Simulation summary

| Crystal | Space group | Functional | Remark | Total (electronic + ionic) dielectric constant |
|---|---|---|---|---|
| KNaZn2P2 | P-3m1 | SOGGA | doubtful | 13.0 |